{"compound": "Ag4Sr3Si2", "space_group": "C2/m", "system": "in the Sr3Zn4Si2 lattice", "method": "DFT-PBEsol", "density of states within about 0.2 eV of the Fermi level [states/eV per atom]": 0.440}